DFT results

With optB88-vdW, we obtain for rhombohedral COTe in R3m, No. 160 (P = 1 GPa) (remark: without LO-TO splitting) a highest-frequency Γ mode without LO–TO splitting of 1864 cm-1.
Calculations on monoclinic Ni2Se3 in P21/m, No. 11 with MACE-MPA-0 (machine-learned potential) yield an arithmetic mean of the Voigt and Reuss shear moduli of 22.77 GPa, a Young's modulus E in the Hill approximation of 60.75 GPa, a polycrystalline Poisson's ratio ν (Hill average) of 0.334, a longitudinal wave velocity of the polycrystalline aggregate of 3.739 km s⁻¹, a transverse sound velocity vt of the polycrystalline aggregate of 1.866 km s⁻¹ and a Debye temperature from elastic constants of 237.8 K.